According to PET-OMat-S (machine-learned potential), cubic SrZrPt4 (F-43m, no. 216) has an E_f of -0.71 eV per atom.
At the PET-OMAD-S (machine-learned potential) level, orthorhombic ScNbGe4 (F222, no. 22) shows an E_f of -0.48 eV per atom.